Calculated properties

Q: What does DFT (r2SCAN) give for an O atom (bonded to 2 In and 1 Ga; 3.16 Å from the defect) at an O vacancy with one H 4.4 Å away (charge +1; as H on metal; the missing O was bonded to 1 In and 2 Ga; the metals nearest to the vacant site are Ga at 2.1 Å, Ga at 2.5 Å, In at 2.7 Å, In at 3.1 Å and Ga at 3.2 Å) in amorphous In-Ga oxide (In:Ga = 2:1) (remark: such values missed their lab check; a learned potential made the glass)?
A: The ¹⁷O quadrupole coupling constant (C_Q) is 4.84 MHz and the asymmetry parameter η of the electric field gradient tensor is 0.24.

Q: What does DFT (r2SCAN) give for MgZnO₂ (Pmc21) with W replacing 6.25% of the Mg atoms, i.e. 1.3×10²¹ W atoms per cm³ (ordered alloy, periodic array of neutral dopants, at the undoped r2SCAN lattice, third-lowest competing form, site symmetry m) (remark: not checked against measurements)?
A: The energy relative to the preferred form with site symmetry m is 0.19 eV, the mean bond distance between the tungsten atom and its first neighbours is 2.045 Å, the smallest interatomic separation between W and its nearest neighbors (NN) is 1.875 Å, the length of the longest bond between tungsten and its nearest neighbours is 2.115 Å, the magnitude of the W off-centring from the lattice site is 0.56 Å and the total magnetic moment per dopant is 2 μ_B.

Task: estimate the hybrid DFT (HSE06) result for an interface-adjacent H interstitial in the HfO₂/GaAs(110) heterostructure (6.2 Å into the GaAs from interface 2, the lower (110) face of GaAs against HfO2, bonded to 1 As + 1 Ga at charge +1, bonded to 1 Ga at charge -1) (remark: one site in one model; a metastable level; this method missed its lab check; includes rebonding).
Answer: vertical trap level above EV of GaAs, charge state 0 → -1 1.82 eV, Franck-Condon shift in the final state of the 0 → -1 charge transition 1.47 eV and offset ΔQ of the potential energy minima in the configuration coordinate diagram, 0/-1 10.1 amu^½ Å

Task: estimate the PBEsol on r2SCAN geometries result for lithium diffusing by the vacancy mechanism in NbSi₂ [P6₂22, hexagonal] (on Si's site, paired with a vacancy of Si, rich limits set by the pure elements or spontaneous vacancies, ignoring other compounds) (remark: the same calculation in r2SCAN missed its lab check; diffusion in real samples may be far faster).
Answer: diffusion activation energy at the equilibrium vacancy concentration under Nb-rich conditions 2.54 eV and diffusion activation energy at the equilibrium vacancy concentration under Si-rich conditions 3.53 eV

Task: estimate the HSE06 on r2SCAN geometries result for an O atom (bonded to 4 Zn; 3.52 Å from the defect) at an O vacancy (charge +2; the missing O was bonded to 1 In and 3 Zn; nearest metals Zn at 1.9 Å, Zn at 2.3 Å, Zn at 2.4 Å, In at 2.5 Å and In at 3.3 Å) in amorphous In-Zn oxide (In:Zn = 2:1) (remark: such values missed their lab check; a learned potential made the glass).
Answer: ¹⁷O quadrupole coupling constant (C_Q) 2.70 MHz

Q: What does RPBE ΔSCF on r2SCAN+rVV10 geometries give for a Si atom (bonded to 2 H and 2 C, and to 2 Cu of the surface) of intact adsorbed SiH2Me2 on uncovered (111) face of copper (coverage 1.14 per nm²) (remark: not checked against measurements)?
A: The core-level Si 2p3/2 binding-energy shift (relative to Si bonded to 2 H and 2 C in gaseous SiH2Me2, after adding the adsorbate-free surface's work function) is -1.38 eV.

Task: estimate the PBE0-D3(BJ)/SMD//B3LYP-D4 result for aqueous Si-N acid hydrolysis of Si(NH₂)₂(OH)-NHSiH₃ (SiN cluster model) with H₃O⁺ (4 further explicit waters, etchant at 1 mol/L, associative path) (remark: this method missed its lab check).
Answer: Gibbs free energy of the fourth intermediate (adduct) relative to the separated reactants at 25 °C -31.5 kJ/mol, TS5 Gibbs energy minus the sum of the isolated reactant Gibbs energies (3 H transfers, T = 25 °C) -11.4 kJ/mol, Gibbs free energy of the fifth intermediate (adduct) relative to the separated reactants at 25 °C -71.0 kJ/mol, free energy of the sixth transition state (Si-N bond breaking) relative to the isolated reactants at 25 °C -42.9 kJ/mol and G(product complex) − G(separated reactants) at 25 °C -107.5 kJ/mol

Q: What does rev-vdW-DF2 give for the band of the rock of CH3 bonded to Al (mixed with the rock of CH3 bonded to Al and Mo; the higher in wavenumber of 2 such; one mode per cell) at the reacting site after the step AlMe3 → AlMe2* + Me* on bare Mo(110) (1.1 nm² cell) (remark: such values missed their lab check in r2SCAN+rVV10; the product may have lower forms)?
A: The harmonic vibrational wavenumber ν̃ is 672 cm^-1.

Q: What does HSE06 ΔSCF on r2SCAN+rVV10 geometries give for a surface O atom (bonded to H and 2 Al; donating an H bond to O; 2.5 Å below the adsorbate-free surface's top heavy atom) beside intact adsorbed Hf(OEt)4 on amorphous Al₂O₃ surface with OH at an areal density of 7.2 nm⁻² (coverage 0.45 per nm²) (remark: its lab check passed, but had no case like this; one small patch, and a learned potential made the glass; the surface is metastable, as it has a lower form; a bond of the surface opens)?
A: The O 1s binding energy (referenced to the vacuum level of the adsorbate-free surface, calibrated to one measured line) is 537.90 eV and the O 1s BE shift from the substrate signal is 1.91 eV.

Task: estimate the r2SCAN+rVV10 result for antipolar orthorhombic (Pbca) Hf0.5Zr0.5O2 with Li on 6.25% of the cation sites and compensating vacancies on 4.69% of the O sites (stress-free, one quasi-random Hf15Zr15Li2O61 cell).
Answer: V per cation 33.30 Å3

Q: What does r2SCAN molecular dynamics give for the Sb recoil in AlSb [F4̄3m, cubic] (bonded to 4 Al, 144-atom cell at 0 K, kicked along [0.17 -1 0.01], 48° from pointing at a bonded neighbour, on a line that passes 1.8 Å from the Al atom 4.8 Å ahead) (remark: not checked against measurements; from the kinematics of one head-on collision with a free atom)?
A: The minimum incident Xe ion energy to transfer the threshold displacement energy (any surviving defect) is 13.7 eV and the minimum incident electron energy to transfer the threshold displacement energy (any surviving defect) is 508 keV.

Q: What does RPBE//rev-vdW-DF2 give for the reaction Ru(C2H5)Cp(CO)2* → Ru(C2H5)(CO)2* + (Cp)* on Ru(10-15) precovered with 1.8 (Cp) per nm² (1.69 nm² cell) (remark: the barrier may be far too high, as the path may not begin at the reactant's lowest pose; DFT didn't follow the whole path; it binds differently on the clean surface; the clean surface's value is doubtful)?
A: The transition-state destabilization relative to the clean surface, both energies referenced to the gas (positive = less stable) is 1.97 eV.

Task: estimate the hybrid DFT (HSE06) result for a substitutional selenium impurity at the oxygen site in m-ZrO₂ (charge +1, spin 1/2, on the O site with 3 Zr at a mean 2.09 Å, about C1 symmetry, nucleus: O with 4 Zr at 2.14 to 2.36 Å, 2.96 Å from the atom with the most spin) (remark: this charge is never the stable one).
Answer: p contribution to the site's PAW-sphere spin magnetisation 0.013 electrons

Q: What does HISS give for a substitutional rhodium impurity at the magnesium site in MgO (net spin 1 μB at charge 0 and 2 μB at charge -1) (remark: this method missed its lab check)?
A: The acceptor ionization energy (0/−) is 5.05 eV and the transition level ε(0/−) measured down from the CBM is 2.76 eV.

Task: estimate the PBEsol + Kubo-Greenwood result for randomly placed Ta atoms on W sites in W [Im-3m] (25.0 per 100 lattice sites, atoms at rest, averaged over directions) (remark: the extrapolation to zero broadening is over 20% unsure; spin-orbit coupling, which is left out, would probably raise it).
Answer: electrical resistivity in the T → 0 limit 5.8 micro-ohm cm and residual resistivity per unit defect concentration 0.23 μΩ cm per % of sites

Q: What does G0W0@ωB97X-D3(BJ)//ωB97X-D3(BJ) give for gaseous NHBr (name: bromohydridonitrogen) (remark: not checked against measurements)?
A: The binding energy of occupied level 7, counted from the highest, with levels of like energy grouped is 15.8 eV, the binding energy of occupied level 8, counted from the highest, with levels of like energy grouped is 16.2 eV, the binding energy of occupied level 9, counted from the highest, with levels of like energy grouped is 22.8 eV, the binding energy of occupied level 10, counted from the highest, with levels of like energy grouped is 23.6 eV, the binding energy of occupied level 11, counted from the highest, with levels of like energy grouped is 27.8 eV and the binding energy of occupied level 12, counted from the highest, with levels of like energy grouped is 28.7 eV.

Q: What does DFT (r2SCAN) give for an O atom (bonded to 2 In and 2 Ga; 3.84 Å from the defect) at interstitial H (charge -1; as H on metal; nearest metals Ga at 1.7 Å, In at 2.0 Å, Ga at 2.6 Å, In at 3.6 Å and Ga at 3.7 Å) in In-Ga-O in the amorphous phase (In:Ga at. ratio 3:1) (remark: not checked against measurements; a learned potential made the glass; usually not the lowest form at this charge; without the cell's charged background, about 0.2 eV higher per unit of positive charge; with the core hole its sign may differ)?
A: The initial-state O 1s core-level binding energy shift relative to the O average in the defect-free film is 0.27 eV and the O 1s BE shift (initial state only, same atom, defective minus pristine) is -0.12 eV.

Task: estimate the r2SCAN molecular dynamics result for one impact of a neutral 25 eV Ne atom on Si(100)-(2×1), with one F on each dimer atom (incident along the normal, on a line that passes 1.31 Å from Si 2.5 Å below the top and 0.63 Å from Si 3.9 Å below the top, slab at 0 K, depths below the host's highest atom, negative above it) (remark: one trajectory, not a mean).
Answer: projectile kinetic energy at 26.3 fs 23.44 eV, projectile kinetic energy at 30.7 fs 21.42 eV, projectile kinetic energy at 45.9 fs 4.32 eV, projectile kinetic energy at 69.8 fs 0.75 eV, projectile kinetic energy at 214.7 fs 0.51 eV and projectile kinetic energy at 343.7 fs 0.72 eV

Q: What does PBEsol on rescaled r2SCAN geometries give for sulfur in an interstitial position in TaN [P6̄2m, hexagonal] (another low site, S takes a site of N and pushes that atom out, S next to 5 Ta and 3 N, host N displaced off the lattice sites, 0.20 Å from the nearest ideal N site) (remark: not checked against measurements; the small cell strains the interstitial, raising its energy)?
A: The energy relative to the most stable r2SCAN site (S with 5 Ta and 6 N neighbors, host N displaced off the lattice sites) excluding zero-point energy is 0.04 eV.

Q: What does HSE06 on r2SCAN geometries give for a Zn atom (bonded to 4 O; 2.35 Å from the defect) at interstitial H (charge -1; as a hydroxyl; nearest metals Zn at 2.3 Å, Zn at 2.5 Å, Zn at 2.5 Å, Zn at 2.6 Å and Ga at 2.9 Å) in non-crystalline In–Ga–Zn oxide with [In]:[Ga]:[Zn] = 1:1:4 (remark: such values missed their lab check; a learned potential made the glass; it may ionize in a larger cell; metals trap two of the electrons, and in HSE06 such forms are almost never as stable as charge +1; includes a lasting rearrangement of the glass)?
A: The ⁶⁷Zn NQCC (C_Q) is -27.4 MHz.

Task: estimate the r2SCAN+rVV10 result for a 5-atom Sn cluster on α-cristobalite SiO2(101) with 2.4 OSiMe3 and 2.4 OH per nm² (lowest form found, unreacted with the surface) (remark: this method missed its lab check; may include a change of the surface itself).
Answer: average binding energy per atom of the supported cluster, free-atom reference (positive = bound) 2.59 eV

Q: What does LC-ωPBE-D3(BJ)/SMD//B3LYP-D4 give for the oxidation of the Si-Si bond in the silicon cluster model SiH(SiH₃)₂-SiH₃ by aqueous H₂O₂/HCl (3 further explicit waters, etchant at 1 mol/L, its parts already together, one-step oxidation) (remark: this method missed its lab check)?
A: The transition-state Gibbs free energy relative to separated reactants, formation of 2 Si-O bonds with Si-Si and O-O cleavage and 2 H transfers at 25 °C is 162.4 kJ/mol.

Task: estimate the DFT (r2SCAN) result for a substitutional silver impurity at the gallium site in CuAu-I ordered InGaAs₂ [P4̄m2, tetragonal] (an ordered alloy, in its lowest form at each charge) (remark: the spin is unsure; not checked against measurements).
Answer: acceptor ionization energy (0/−) 0.09 eV, pressure coefficient of ε(0/-1) − EV 4 meV/GPa and ∂(E_CBM − ε(0/-1))/∂P 93 meV/GPa

Q: What does PBEsol ΔSCF on r2SCAN+rVV10 geometries give for a W atom (bonded to 5 Cl, and to 4 Al of the surface) of intact adsorbed WCl5 on uncovered (111) face of aluminum (coverage 0.91 per nm²) (remark: its lab check passed, but had no case like this; may be in another magnetic state; its calibration, in a metal, may not carry over; less sure for a transition metal in a compound)?
A: The BE(W 4f7/2) relative to the Fermi edge with single-line experimental calibration is 31.55 eV.

Task: estimate the LAK on r2SCAN geometries result for a Ga atom (neighbours O at 1.87, 1.94, 1.99, 2.02 and 2.07 Å; nearest metal Ga at 2.86 Å; 1.95 Å from the defect) at an O vacancy with one H 2.5 Å away (charge 0; as H on metal; the missing O was bonded to 1 In and 3 Ga; the metals nearest to the vacant site are Ga at 1.8 Å, Ga at 2.0 Å, Ga at 2.3 Å, In at 2.6 Å and Ga at 3.2 Å) in In-Ga-O in the amorphous phase (In:Ga at. ratio 1:2) (remark: not checked against measurements; a learned potential made the glass; the isotropic part lacks core polarization; this form is never the stable one in HSE06).
Answer: ⁶⁹Ga isotropic hyperfine coupling constant 190 MHz, ⁶⁹Ga principal HFCC (smallest in magnitude) 174 MHz, ⁶⁹Ga hyperfine principal value (intermediate in magnitude) 175 MHz and largest-magnitude principal value of the ⁶⁹Ga hyperfine tensor 221 MHz

Q: What does LC-ωPBE-D3(BJ)/SMD//B3LYP-D4 with no outer waters give for the aqueous conversion of [La(C4H5O6)(H2O)7]²⁺ (square antiprismatic, singlet, ligand bound by 1 carboxyl O, protonated at alcohol O ×2 and carboxyl O) to [La(C4H5O6)(H2O)6]²⁺ (dodecahedral, singlet, ligand bound by 1 alcohol OH and 1 carboxyl O, protonated at alcohol O, carboxyl O and coordinated alcohol O) (balanced by liquid water; ligand, in any protonation state: L-tartrate) (remark: not checked against measurements)?
A: The ΔG° at 25 °C is -15.4 kJ/mol.

Task: estimate the DFT (r2SCAN) result for fluorine in an interstitial position in RuO₂ [P4₂/mnm, tetragonal] (another low site, F next to 1 Ru and 6 O, 1.47 Å from the nearest ideal O site) (remark: run without spin, though r2SCAN would give the crystal moments).
Answer: net Bader charge of fluorine -0.60 e and F Bader volume 8.3 Å3

Q: What does DFT (r2SCAN) give for o-ZrO₂ (Pca2_1) anion-doped with Se on 3.12% of the anion sublattice (stress-free, Zr32O62Se2 cell, uniform polarization reversal with oxygen crossing the cation planes, through Pbcm) (remark: the same calculation in r2SCAN+rVV10 missed its lab check; real films switch at far lower fields)?
A: The forward intrinsic coercive field (maximum-slope estimate from the switching path) is 10.3 MV/cm and the intrinsic coercive field for backward switching, from the steepest slope of the energy path is 10.3 MV/cm.

Task: estimate the DFT-PBEsol result for Mo diffusion along the coincidence interface between Rh (111) and the Al-terminated (0001) face of α-Al₂O₃ (matched at 3:1 surface cells, rotated by 30°, Al2O3 strained by -2.2% and -2.2%) (remark: the same calculation in r2SCAN missed its lab check; an idealized interface; the cell's two interfaces act on each other across the thin layer).
Answer: Mo–V pair migration energy along [1̄01] (Rh sites) 2.00 eV and Mo–V pair migration energy along [12̄1] (Rh sites) 2.00 eV

Q: What does HISS give for interstitial C near the interface of nitrided SiO2 on 4H-SiC(11-20) (0.1 Å into the amorphous SiO2 from interface 2, bonded to 1 H + 1 N + 1 Si at charge +2, bonded to 1 O + 2 Si at charge -2) (remark: one site in one model; one charge is only metastable; includes a wider rearrangement of the stack; its rebonding leaves an atom further out short of a bond; the defect moves or rebonds away from this site; not converged with the cell's size; the same calculation in HSE06 missed its lab check)?
A: The 0/-2 trap level above the valence band edge of 4H-SiC is 4.01 eV.

Q: What does transition-state theory on r2SCAN+rVV10 give for the reaction La-O + H2 → La-H + H-O of one molecule with one La-O bond in amorphous phase of La₂O₃ (at one 2.39 Å bond picked for a low transition state and for a low product, with the attacked La bonded to 6 O, and the leaving O to 3 La at angles of 105° and 106° to the bond) (remark: not checked against measurements; a learned potential made the glass; the search is unsure in glasses with a metal; the attacked bond doesn't fully break; no tunnelling or back reaction)?
A: The log10(k/s⁻¹) at 400 °C, with the molecule already next to the bond is 12.0, the log10 of the reaction rate per bond in s⁻¹ at 400 °C, in equilibrium with the gas at 1 bar is 4.8, the log10(k/s⁻¹) at 900 °C, with the molecule already next to the bond is 12.2 and the log10 of the reaction rate per bond in s⁻¹ at 900 °C, in equilibrium with the gas at 1 bar is 5.6.

Task: estimate the r2SCAN molecular dynamics result for one impact of a neutral 25 eV Ar atom on AlN(0001), with NH2 on three in four of the top Al atoms and NH3 on the rest (incident along the normal, aimed at a point 0.1 Å from the highest Al atom, on a line that passes 0.75 Å from H 0.6 Å above the top and 0.90 Å from H 0.5 Å above the top, slab at 0 K, depths below the host's highest atom, negative above it) (remark: the total energy wasn't well conserved; one trajectory, not a mean).
Answer: projectile kinetic energy at 1.2 fs 25.02 eV, projectile kinetic energy at 7.1 fs 24.81 eV, projectile kinetic energy at 13 fs 22.74 eV, projectile kinetic energy at 20.3 fs 12.49 eV, projectile kinetic energy at 32.4 fs 2.32 eV and projectile kinetic energy at 56.9 fs 0.84 eV